First-principles data

CaNi2GaSi (I4mm)
functional: PBE
ΔHf: -0.54 eV per atom

MoSnS4 (P2/m)
functional: LDA
remark: doubtful: it includes the strain energy of another functional's geometry
ΔHf: -0.56 eV per atom

In2GaAlO6 (P-6m2)
functional: PBEsol
ΔHf: -2.09 eV per atom

Cs2SiTe4 (P-1)
functional: r2SCAN+D4
remark: doubtful: it includes the strain energy of another functional's geometry
ΔHf: -0.73 eV per atom

W3Mo5N8 (Pmm2), Pmm2-ordered, unlike-pair fraction 31%
functional: LDA
ΔHf: -0.77 eV per atom

Sn2ZrTiO6 (P4mm)
functional: MACE-MPA-0 (machine-learned potential)
ΔHf: -2.49 eV per atom

Sr2TiSnO6 (Fm-3m)
functional: PBEsol
ΔHf: -2.80 eV per atom

antifluorite Mg2Sn
functional: PET-OMAD-S (machine-learned potential)
ΔHf: -0.22 eV per atom
experimental value: formation enthalpy -76.57 kJ/mol

PbZnGeSe4 (I-4)
functional: r2SCAN
ΔHf: -0.44 eV per atom

ScV2N2Br (P-6m2)
functional: PBEsol
ΔHf: -1.10 eV per atom

VNi3Si8 (Cmmm)
functional: r2SCAN
remark: doubtful: it includes the strain energy of another functional's geometry
ΔHf: -0.21 eV per atom

In4S3Te3 (C2/m)
functional: LDA
remark: doubtful: it includes the strain energy of another functional's geometry
ΔHf: -0.45 eV per atom

Ag3Ni3In2Sb2 (Pmm2)
functional: PET-OMat-S (machine-learned potential)
ΔHf: 0.06 eV per atom

BaSrRu2O6 (Pmma), Pmma-ordered, unlike-pair fraction 67%
functional: r2SCAN
remark: doubtful: it includes the strain energy of another functional's geometry
ΔHf: -1.96 eV per atom

CaSrTi2O6 (P4/mmm)
functional: PBE
ΔHf: -3.12 eV per atom

TaWCo6 (P-6m2)
functional: PBE
ΔHf: -0.15 eV per atom